Simulation summary

KCd2SbBr8 [P2/m]
functional: r²SCAN+rVV10
3p orbital population per K atom (occupied states): 6.0
K 3p-band center vs. VBM (occupied states): -11.89 eV
4d orbital population per Cd atom (occupied states): 10
Cd 4d-band center vs. VBM (occupied states): -7.60 eV
5s orbital population per Sb atom (occupied states): 2.0
Sb 5s-band center vs. VBM (occupied states): -7.65 eV

SrMnInCl5 [C2/c]
functional: r²SCAN+U+rVV10
average atomic basin volume of strontium from Bader analysis: 18.8 Å³
average atomic basin volume of manganese from Bader analysis: 14.3 Å³
average atomic basin volume of indium from Bader analysis: 33.2 Å³
average atomic basin volume of chlorine from Bader analysis: 36.0 Å³

EuCoOSe [P63mc]
functional: r²SCAN
computed VBM-to-CBM gap of the insulating spin channel: 2.30 eV

CuAu2GeTe4 [I-4]
functional: r²SCAN+rVV10
CIE 1976 lightness: 59
CIE 1976 a* coordinate: -1
CIE 1976 b* coordinate: -10
C* (CIELAB color): 10

LiBaGaO3 [Cmcm]
functional: r²SCAN shifted to the HSE06 gap
long-wavelength limit of the optical refractive index n∞: 1.89
ε_inf: 3.58
refractive index n (λ = 589 nm): 1.92
zero-frequency electronic birefringence Δn(0): 0.032
optical anisotropy Δn (589 nm): 0.035
Abbe number Vd: 42

CsBaRhF6 [F-43m]
functional: r²SCAN
mean atomic volume: 16.8 Å³ per atom

La3Sb2S [P-3m1]
functional: r²SCAN+rVV10
C11: 110 GPa
C12: 35.0 GPa
C13: 49.5 GPa
C33: 93.5 GPa
C44: 54.9 GPa
C14: 20.5 GPa

Ag6AuBi [P4/mmm]
functional: r²SCAN
average atomic basin volume of silver from Bader analysis: 17.8 Å³
average atomic basin volume of gold from Bader analysis: 20.3 Å³
average atomic basin volume of bismuth from Bader analysis: 23.9 Å³

SrMg3Cu [Pm-3m]
functional: r²SCAN
real part of the dielectric constant at a wavelength of 633 nm: -4.4
imaginary part of the dielectric constant at a wavelength of 633 nm: 24

U3O8(OH)2 [P-1]
functional: r²SCAN shifted to the HSE06 gap
real part of the refractive index at 589 nm with the electric field 25° off the b axis: 1.97
principal refractive index at 589 nm (50° from a): 2.01
principal refractive index at 589 nm (40° from a): 2.06

C2H8Co2O8P2 [P21/c]
functional: r²SCAN+rVV10
C11: 123 GPa
C12: 30.1 GPa
C13: 37.9 GPa
C22: 107 GPa
C23: 25.2 GPa
C33: 117 GPa

Sc5ZrAl2 [Pbam]
functional: r²SCAN
3d orbital population per Sc atom (occupied states): 1.8
band center ε_3d − EF of occupied Sc states: -1.20 eV
4d orbital population per Zr atom (occupied states): 3.3
band center ε_4d − EF of occupied Zr states: -1.25 eV
3p orbital population per Al atom (occupied states): 2.7
band center ε_3p − EF of occupied Al states: -1.98 eV

EuB5O7F3 [Cmc21]
functional: r²SCAN shifted to the HSE06 gap
refractive index na at 589 nm: 1.56
refractive index nb at 589 nm: 1.50
refractive index along the c axis at 589 nm: 1.55

MgPd9Sb2 [P4/mmm]
functional: r²SCAN
optical reflectivity R at 450 nm: 65 %
optical reflectivity R at 550 nm: 64 %
optical reflectivity R at 633 nm: 63 %
optical reflectivity R at 650 nm: 63 %

NdPd3S4 [Pm-3n]
functional: r²SCAN
5d orbital population per Nd atom (occupied states): 1.8
4d orbital population per Pd atom (occupied states): 9.0
band center ε_4d − EF of occupied Pd states: -3.20 eV
3p orbital population per S atom (occupied states): 4.5
band center ε_3p − EF of occupied S states: -4.29 eV

Ta2NbIr3 [Imma]
functional: r²SCAN
remark: metallic, and in good metals electrons carry most of the heat
ratio of bulk to shear moduli (K/G): 2.71
longitudinal wave velocity: 4.81 km s⁻¹
speed of sound (transverse waves): 2.39 km s⁻¹
Debye sound velocity vD: 2.68 km s⁻¹
θ_Debye: 317 K
κph,min: 0.84 W/(m·K)

MgAg12Al6 [R-3]
functional: r²SCAN
real part of the dielectric constant at a wavelength of 633 nm: -16
imaginary part of the dielectric constant at a wavelength of 633 nm: 19

ScHfN2 [R-3m]
functional: r²SCAN
electric field gradient (EFG) Vzz at scandium nuclei: 0.02 ×10²¹ V/m²
electric field gradient (EFG) Vzz at hafnium nuclei: 0.39 ×10²¹ V/m²
Hf-site field-gradient asymmetry parameter: 0.00
abs(CQ) for Hf: 32.2 MHz
highest-frequency Hf NQR line: 6.89 MHz
electric field gradient (EFG) Vzz at nitrogen nuclei: -0.01 ×10²¹ V/m²

MnGeO2Br [P21/m]
functional: HSE
maximum absolute local magnetic moment on Mn (atomic-sphere integration): 4.19 Bohr magnetons
maximum absolute local magnetic moment on Ge (atomic-sphere integration): 0.11 Bohr magnetons

YSc2HfAs4 [P2/m]
functional: r²SCAN
plasma frequency ωp: 4.03 eV
RMS Fermi velocity: 7.70 ×10⁵ m/s
ρ0λ product: 23.5 ×10⁻¹⁶ Ω m²
minimum plasma frequency: 4.00 eV
ħω_p (max): 4.06 eV
resistivity scaling figure of merit ρλ for the best axis: 23.2 ×10⁻¹⁶ Ω m²

CoRuAl2 [P4/mmm]
functional: r²SCAN
plasma frequency ωp: 4.55 eV
RMS Fermi velocity: 5.13 ×10⁵ m/s
ρ0λ product: 13.3 ×10⁻¹⁶ Ω m²
minimum plasma frequency: 4.32 eV
ħω_p (max): 4.99 eV
resistivity scaling figure of merit ρλ for the best axis: 11.1 ×10⁻¹⁶ Ω m²

Y2RuSi [Amm2]
functional: r²SCAN
C44: 44.3 GPa
C55: 39.3 GPa
C66: 45.6 GPa

Rb4H2S [I41/amd]
functional: r²SCAN+rVV10
bandgap pressure coefficient αP: 90.4 meV/GPa
computed volume deformation potential of the band gap aV: -1.38 eV
computed volume deformation potential of the minimum direct band gap: -1.54 eV
bulk modulus: 15.3 GPa

SrPd4CuIn2 [R-3m]
functional: r²SCAN
Im ε_inter at ħω = 3 eV: 7.0
Im ε_inter at ħω = 5 eV: 4.1

Cs2KTlCl4 [P2/m]
functional: r²SCAN+rVV10
average atomic basin volume of cesium from Bader analysis: 38.9 Å³
average atomic basin volume of potassium from Bader analysis: 22.1 Å³
average atomic basin volume of thallium from Bader analysis: 33.3 Å³
average atomic basin volume of chlorine from Bader analysis: 37.6 Å³

Pd4Pt3Ag [C2/m]
functional: r²SCAN
Pd 4d partial density of states at the Fermi level per eV per Pd atom: 1.25
Pt 5d partial density of states at the Fermi level per eV per Pt atom: 1.51
Ag 4d partial density of states at the Fermi level per eV per Ag atom: 0.18

SrZnPoO [P63mc]
functional: r²SCAN
mh* (ab plane): 0.43 mₑ
hole effective mass along the c axis: 6.0 mₑ

Y2Ir2In [Immm]
functional: r²SCAN
density of states at the Fermi energy: 0.67 per eV per atom

ZnMo2O7 [P21]
functional: HSE
computed energy band gap: 4.85 eV

La3Pd3Cu [C2/m]
functional: r²SCAN
mean Bader charge on lanthanum atoms: 1.42 e
mean Bader charge on palladium atoms: -1.26 e
mean Bader charge on copper atoms: -0.48 e

Rb3LaSb2O8 [P-3m1]
functional: r²SCAN
convex hull distance ΔE_hull: 59 meV per atom
cohesive energy Ec: 4.46 eV/atom
ρ_calc: 4.62 g/cc
ΔHf (incl. SOC): -2.032 eV/atom

MnCu5Sn2 [P4/mmm]
functional: r²SCAN
ħω_p (intraband, unscreened): 6.23 eV
minimum unscreened ħω_p over polarizations: 6.05 eV
ħω of the lowest plasmon: 15.06 eV
−ε′/ε″ (633 nm): 0.49
solar absorptance at zero transmittance: 32 %
daylight transmittance of a 10 nm film: 25 %